When a neutral Co-site vacancy (VCo) in orthorhombic Fe₂CoNi₃ (space group Cmmm, #65) (36-atom supercell, referenced to the pure elements) is calculated with HSE06 (remark: doubtful: it includes the strain energy of another functional's geometry), the E_form is 2.0 eV.
We ran r2SCAN on a neutral In antisite on the Y site (InY) in rhombohedral Y₃In₃ZrTe₈ (space group R3̄m, #166) (30-atom supercell, referenced to the pure elements) and found that its E_form is 3.6 eV.
When a neutral Na-site vacancy (VNa) in monoclinic NaY₂AgSe₄ (space group P2/m, #10) (32-atom supercell, referenced to the pure elements) is calculated with MACE-MPA-0+D3(BJ) (machine-learned potential), the E_form is 2.3 eV.
We ran r2SCAN on a neutral S-site vacancy (VS) in orthorhombic KCNS (space group Pbcm, #57) (32-atom supercell, referenced to the pure elements) and found that its E_form is 1.4 eV.
We ran MACE-MPA-0 (machine-learned potential) on a neutral Ga antisite on the Rh site (Ga_Rh) in tetragonal VRh₂Ga (space group P4/mmm, #123) (32-atom supercell, referenced to the pure elements) and found that its E_form is 0.8 eV.
When a neutral Al-site vacancy (VAl) (next to 8 Co) in tetragonal Co₂PtNi₂Al₅ (space group P4mm, #99) (40-atom supercell, referenced to the pure elements) is calculated with PBEsol, the E_form is 3.4 eV.
When a neutral N-site vacancy (VN) in Th3P4-type Hf₃N₄ (in the nitrogen-rich limit, using a cell of 28 atoms) is calculated with r2SCAN (remark: doubtful), the E_form is 3.9 eV.
We ran r²SCAN-L on a neutral Pd vacancy in MnPt4PdAs (space group P4/mmm) (28-atom cell, from the pure elements) (remark: doubtful: it includes the strain energy of another functional's geometry) and found that its E_form is 1.2 eV.
When a neutral Hf-site vacancy (VHf) (4-fold site) in tetragonal ScHf₂NbO₈ (space group I4̄, #82) (24-atom supercell, referenced to the pure elements) is calculated with r²SCAN+D3(BJ)-ATM, the E_form is 17.1 eV.
When a neutral Sn-on-Cr antisite in CrSnO2 (space group P63/mmc) (32-atom cell, from the pure elements) is calculated with r²SCAN+rVV10 (remark: doubtful: it includes the strain energy of another functional's geometry), the E_form is 2.5 eV.
When a neutral In antisite on the Ru site (InRu) in tetragonal LaRuIn₅ (space group P4/mmm, #123) (28-atom supercell, referenced to the pure elements) is calculated with PBEsol, the E_form is 0.9 eV.
When a neutral O interstitial in ScGa4Al3N8 (space group Cm) (32-atom cell, from the pure elements) is calculated with HSE06, the E_form is 0.5 eV.
When neutral interstitial P (Pᵢ) in triclinic La₆AsP₂Te₃ (space group P1̄, #2) (36-atom supercell, referenced to the pure elements) is calculated with PBEsol, the E_form is 1.4 eV.
We ran PET-MAD-S 1.6 (machine-learned potential) on a neutral Pt-site vacancy (VPt) (site 2 of 3) in monoclinic Pt₅PdTe₁₂ (space group C2/m, #12) (36-atom supercell, referenced to the pure elements) (remark: doubtful: it includes the strain energy of another functional's geometry) and found that its E_form is 2.5 eV.
We ran HSE06 on a neutral Ta antisite on the W site (Ta_W) in rhombohedral Ta₂V₃W (space group R3̄m, #166) (24-atom supercell, referenced to the pure elements) (remark: doubtful: it includes the strain energy of another functional's geometry) and found that its E_form is 0.8 eV.
When a neutral Te-site vacancy (VTe) (next to 1 Be) in orthorhombic BeCd₂HgTe₄ (space group Pmm2, #25) (32-atom supercell, referenced to the pure elements) is calculated with PET-OMat-S (machine-learned potential), the E_form is 1.6 eV.